DFT results

Zn3WO6 [R3]
functional: r2SCAN+rVV10
mean atomic volume: 10.6 Å³ per atom

AcNiC2 (1 1 3) surface [Amm2], spin-paired calculation
functional: r²SCAN
E_surf: 1.12 J m-2

ZrMnZn4 [F-43m]
functional: r²SCAN
mean atomic volume: 15.1 Å³ per atom

Ga4Cr5Se12 [P2/m]
functional: r2SCAN+rVV10
calculated density: 5.29 g/cm³
energy relative to the most stable decomposition products: 50 meV atom⁻¹
cohesive energy (E_coh): 3.74 eV per atom
density of states at the Fermi level: 0.25 per eV per atom

gallium tantalate [Pbcn]
functional: r²SCAN
compression modulus: 252 GPa

Ga5V4O16(AsO4)·H2O [P1]
functional: r²SCAN
calculated density: 2.88 g/cm³
energy relative to the most stable decomposition products: 44 meV atom⁻¹
cohesive energy (E_coh): 5.08 eV per atom

Ca4La2Ga5Hf2Si4BO28 [C2]
functional: HSE
calculated density: 4.97 g/cm³
energy relative to the most stable decomposition products: 33 meV atom⁻¹

niobium subcarbide (01-13) surface [P-3m1]
functional: r²SCAN
work function Φ: 3.84 eV

CsBa2Ta2O6(BO3) [Pmc2_1]
functional: r²SCAN
calculated density: 6.44 g/cm³
cohesive energy (E_coh): 6.50 eV per atom

TiPt12In3 [P4/mmm]
functional: r²SCAN
net magnetic moment μ: 0.00 μ_B/atom

KMn2F5 [Cmmm]
functional: r2SCAN+U
maximum local magnetic moment: 4.21 μ_B
μ0M: 0.00 T
E(lowest non-FM order) − E(FM): -25 meV per magnetic atom

ScB3O6 [P63/m]
functional: r²SCAN
elastic shear modulus: 24 GPa
E: 57 GPa

Cu2AgZn3 [Immm]
functional: r²SCAN
net magnetic moment μ: 0.00 μ_B/atom

HfGe2O6 [Pbcn]
functional: r²SCAN
calculated density: 7.85 g/cm³
energy relative to the most stable decomposition products: 32 meV atom⁻¹
cohesive energy (E_coh): 5.91 eV per atom

Cd4(NO3)F7 [C2/m]
functional: HSE06+D3
mean atomic volume: 12.8 Å³ per atom

ZnSc4Ga2SnS12 [P2_1]
functional: r²SCAN
net magnetic moment μ: 0.00 μ_B/atom

YRu3O9 [Cmc2_1]
functional: r2SCAN+rVV10
mean atomic volume: 12.4 Å³ per atom

Cs2NiAl4Si2 [I4/mmm]
functional: GGA-PBEsol
elastic shear modulus: 17 GPa
E: 38 GPa

ErPt6Ga3 [R-3c]
functional: r²SCAN
calculated density: 15.87 g/cm³
energy relative to the most stable decomposition products: 0 meV atom⁻¹
density of states at the Fermi level: 0.26 per eV per atom

MnGeSb2 [I-42d], (213) surface
functional: r2SCAN+rVV10
remark: may be polar
E_surf: 0.75 J m-2

La2NiN (1 3 0) surface [Cmcm], spin-paired calculation
functional: r²SCAN
work function Φ: 2.87 eV

NaCuReCl6 [P2_1]
functional: HSE
calculated direct band gap: 2.52 eV
calculated SOC-corrected band gap: 2.35 eV

magnesium indium telluride [P-42m]
functional: GGA-PBEsol
ΔHf: -0.43 eV per atom

B2AsP [P3m1]
functional: r²SCAN
net magnetic moment μ: 0.00 μ_B/atom

α-tellurium dioxide [P4_12_12]
functional: DD-r2SCANH with spin-orbit coupling
DD-r²SCANH direct–fundamental gap difference Eg,dir − Eg: 0.06 eV

Zr2Ga [P63/mmc], (11-20) surface
functional: r²SCAN
work function Φ: 4.02 eV

Ag2Ga2SeS3 (2 0 -1) surface [C2]
functional: r²SCAN
E_surf: 0.43 J m-2

Ga4As2O9 [P2/m]
functional: r²SCAN
compression modulus: 120 GPa

ordered In0.5Ga0.5As [Pmn2_1]
functional: the study of doping limits (r2SCAN+rVV10, against HSE06's band edges)
p-type Fermi level limit above Ev: -0.86 eV
n-type pinning energy below the CBM: -0.67 eV

Nb2Cr3Si [P63/mmc]
functional: r²SCAN
compression modulus: 240 GPa

Ca4SnAs4 [P-42_1c]
functional: r2SCAN+rVV10
net magnetic moment μ: 0.00 μ_B/atom

LiBaAlTe3 [Cmcm]
functional: DD-r2SCANH with spin-orbit coupling
DD-r²SCANH direct–fundamental gap difference Eg,dir − Eg: 0.05 eV